When a recoiling O atom in HfO2 (monoclinic baddeleyite structure, axes a < b < c, β = 99°, bonded to 3 Hf, 192-atom cell at 0 K, kicked along [0.79 -1 0.68], 33° from pointing at a bonded neighbour, on a line that passes 1.0 Å from the O atom 2.6 Å ahead) is calculated with r²SCAN molecular dynamics (remark: this method missed its lab check in oxides; from the kinematics of one head-on collision with a free atom), the minimum Xe ion energy to give the threshold recoil (for any lasting damage) is 73.3 eV and the minimum electron energy to give the threshold recoil (for any lasting damage) is 177 keV. We ran B2GP-PLYP-D3(BJ)//ωB97X-D3(BJ) on the gas-phase DI channel e⁻ + CHF<sub>2</sub>CHF<sub>2</sub> → 2e⁻ + CHF<sub>2</sub>CHF⁺ + F (parent molecule: 1,1,2,2-tetrafluoroethane) (remark: this method's mean absolute error is over its lab check's limit) and found that its thermochemical threshold energy at 0 K is 14.27 eV. We ran LAK on r²SCAN geometries on an O atom (bonded to 2 In, 1 Ga and 1 Zn; 3.20 Å from the defect) at an O vacancy holding one H (charge +1; as H on metal; the missing O was bonded to 1 In, 1 Ga and 1 Zn; nearest metals Ga at 1.9 Å, Zn at 2.3 Å, In at 2.6 Å, Zn at 3.0 Å and In at 3.5 Å) in amorphous In-Ga-Zn oxide (In:Ga:Zn = 4:2:3) (remark: such values missed their lab check; a learned potential made the glass; the sign means little, as η is near 1) and found that its quadrupole coupling C_Q of ¹⁷O is 2.72 MHz. When a C atom (bonded to 3 H and N; one of 3 alike) of intact adsorbed NMe3 on bare Rh(111) surface (coverage 1.01 per nm²) is calculated with PBEsol ΔSCF on r²SCAN+rVV10 geometries (remark: not checked against measurements), the core-level C 1s binding-energy shift (relative to C bonded to 3 H and N in gaseous NMe3, after adding the adsorbate-free surface's work function) is -0.66 eV. When a Hf atom (bonded to 3 N and 5 C) of intact adsorbed HfCp(NMe2)3 on bare Ir(111) surface (coverage 0.98 per nm²) is calculated with PBEsol ΔSCF on r²SCAN+rVV10 geometries (remark: its lab check passed, but had no case like this; its calibration, in a metal, may not carry over; less sure for a transition metal in a compound), the core-level Hf 4f7/2 binding energy (from the Fermi level, calibrated to one measured line) is 15.71 eV. When palladium at the silicon position (Pd<sub>Si</sub>) in beta-Si<sub>3</sub>N<sub>4</sub> is calculated with r²SCAN with HSE06 band edges (remark: a charge may not be stable; the carriers may be the host's own), the highest stable charge is 2 e. We ran r2SCAN on an O atom (bonded to 4 In; 3.38 Å from the defect) at an O vacancy holding two H (charge +2; as one H on metal and a hydroxyl; the missing O was bonded to 2 In and 2 Ga; nearest metals Ga at 2.0 Å, In at 2.2 Å, Ga at 2.2 Å, In at 2.7 Å and Ga at 3.4 Å) in amorphous In-Ga-O with In:Ga = 3:1 (remark: such values missed their lab check; a learned potential made the glass) and found that its quadrupole coupling C_Q of ¹⁷O is -1.67 MHz and its field-gradient asymmetry η is 0.20. When C in place of one Pd atom 2.3 Å below the Pd(111) surface (C relaxes off the site) is calculated with r²SCAN+rVV10 on rescaled rev-vdW-DF2 geometries (remark: the same calculation in rev-vdW-DF2 missed its lab check on pure metals), the substitution energy (C taken from gaseous CH4 minus 2 H2, Pd returned to solid Pd) is 2.41 eV and the segregation energy (from the like site 4.5 Å deep, negative if this site is favored) is -0.38 eV. We ran CCSD(T)//ωB97X-D3(BJ) on the gas-phase dissociation SnMe(NH2) → SnMe + NH2 (remark: not checked against measurements) and found that its bond dissociation energy at 0 K is 3.26 eV. We ran r²SCAN+rVV10 on one Y atom on free-standing monolayer 1T-PtS2 with one S vacancy in the upper face (remark: this method missed its lab check) and found that its binding energy (at its deepest site, against the free atom, positive if bound) is 6.82 eV, its energy relative to the free atom (at the transition state for passing through) is -4.68 eV, its energy relative to bulk Y (at its deepest site) is -2.48 eV, its energy relative to bulk Y (at the transition state for passing through) is -0.34 eV, its energy relative to an adatom on the pristine sheet (at its deepest site) is -1.98 eV and its energy relative to an adatom on the pristine sheet (at the transition state for passing through) is 0.16 eV. We ran ωB97M-V on the gas-phase reaction CH3CH(CH3)NCCH2 → CH3CHCH2 + CH2CNH (remark: this method missed its lab check on main-group barriers) and found that its activation enthalpy at 298 K (one step) is 278.5 kJ/mol and its activation entropy at 298 K and 1 bar (one step) is 19 J/(mol K). When CH<sub>3</sub>NH<sub>2</sub> adsorbed on the Si-terminated Mo<sub>3</sub>Si(110) surface is calculated with rev-vdW-DF2, the shortest bond from adsorbate N to surface Mo is 2.31 Å, the C-H bond length within the adsorbate is 1.10 Å, the C-N bond length within the adsorbate is 1.48 Å and the N-H bond length within the adsorbate is 1.02 Å. We ran transition-state theory on rev-vdW-DF2//r²SCAN+rVV10 on the reaction AlMe2(OiPr) → AlMe(OiPr)* + Me* (AlMe2(OiPr) = isopropoxodimethylaluminium) on pristine Cu(111) (0.88 nm² cell, gas at 10 Pa) (remark: this method missed its lab check on sticking probabilities) and found that its log10 of the rate constant of the reaction from the adsorbed state in s⁻¹ (250 °C) is 8.7. When the reaction HfCp(NMe2)3 → C11H22HfN3* + H* (by C-H scission; HfCp(NMe2)3 = (cyclopentadienyl)tris(dimethylamido)hafnium) at a full inhibitor layer of CF3COOH (bound by CF3COOH → C2O2F3* + ½ H2; 6.3 per nm²), less one molecule per cell, on bare Ru(0001) (1.57 nm² cell) is calculated with optB88-vdW//r²SCAN+rVV10 (remark: not checked against measurements; a product has no bond to the surface, and might desorb), the reaction energy (from the separated reactants to the adsorbed products) is -1.32 eV. When the Ga + Ru system (two neutral atoms in free space) (lowest electronic state found, relative to the separate atoms) is calculated with scalar-relativistic LDA (remark: not checked against measurements), the interaction energy (1.3 Å apart) is 33.17 eV, the interaction energy (1.4 Å apart) is 19.70 eV, the interaction energy (1.5 Å apart) is 10.89 eV, the interaction energy (1.6 Å apart) is 5.039 eV, the interaction energy (1.8 Å apart) is -0.915 eV and the interaction energy (2 Å apart) is -2.988 eV. We ran PBEsol + Boltzmann transport with a constant mean free path on hexagonal Sc<sub>5</sub>Si<sub>3</sub> [P6<sub>3</sub>/mcm] (r2SCAN structure) (remark: the same calculation in r2SCAN missed its lab check) and found that its apparent carrier density from the size of the mean Hall coefficient at 295 K is 1.07 ×10²² cm⁻³ and its Hall mobility at 295 K per nm of mean free path is 1.96 cm²/(V s).